First-principles data

We ran PET-OMat-S (machine-learned potential) on As substituting for Si (site 1 of 2) in 6R-CaSi2 (space group R-3m) (1 in 16) and found that its substitution energy E<sub>sub</sub> is 0.16 eV. When O substituting for N (site 4 of 6) in In5AlN6 (space group P3m1) (1 in 24) is calculated with MACE-MPA-0 (machine-learned potential), the substitution energy E<sub>sub</sub> is -2.75 eV. When O substituting for N (ON) in gamma-Ge<sub>3</sub>N<sub>4</sub> (space group No. 227) (substitution level 1/16) is calculated with TPSS (remark: doubtful: it includes the strain energy of another functional's geometry), the substitution energy E<sub>sub</sub> is -1.42 eV. When Sb substituting for Se (SbSe) (site 4 of 4) in S2 Se4 Sn3 (space group No. 156) (substitution level 1/16) is calculated with PBE+D3(BJ) (remark: doubtful), the substitution energy E<sub>sub</sub> is 1.39 eV. When Ge substituting for Al (GeAl) in Al1 Cu2 Ga1 S4 (space group No. 82) (substitution level 1/4) is calculated with DFT (PBE), the substitution energy E<sub>sub</sub> is 2.68 eV. When Sn substituting for In in In4Sb3As (space group P-43m) (1 in 16) is calculated with revTPSS (remark: doubtful: it includes the strain energy of another functional's geometry), the substitution energy E<sub>sub</sub> is 0.33 eV. We ran SevenNet-0+D3(BJ) (machine-learned potential) on Cd substituting for Al in Sc4AlN5 (space group R-3m) (1 in 4) and found that its substitution energy E<sub>sub</sub> is 4.42 eV. We ran PET-OMat-S (machine-learned potential) on Hg substituting for In (HgIn) (site 2 of 2) in Al3 Cu1 In2 O8 (space group No. 1) (substitution level 1/4) and found that its substitution energy E<sub>sub</sub> is 2.80 eV. We ran DFT-LDA on F substituting for O (FO) in sinoite (Si<sub>2</sub>N<sub>2</sub>O) (substitution level 1/6) (remark: doubtful: it includes the strain energy of another functional's geometry) and found that its substitution energy E<sub>sub</sub> is 4.00 eV. We ran DFT (r2SCAN) on Nb substituting for Ta in TaFe2 (space group Fd-3m) (1 in 8) (remark: doubtful: it includes the strain energy of another functional's geometry) and found that its substitution energy E<sub>sub</sub> is 0.24 eV. When Zr substituting for Ti (ZrTi) in C2 Si1 Ti1 (space group No. 186) (substitution level 1/8) is calculated with PET-MAD-S 1.6 (machine-learned potential), the substitution energy E<sub>sub</sub> is 0.83 eV. When Si substituting for N (SiN) (next to 1 Ga, 2 Mg and 1 Sn) in Ga1 Mg1 N4 Sc1 Sn1 (space group No. 6) (at a (100) biaxial strain of +3.6% (ordered structure's axes), site fraction 1/16) is calculated with DFT (PBEsol), the substitution energy E<sub>sub</sub> is 4.07 eV.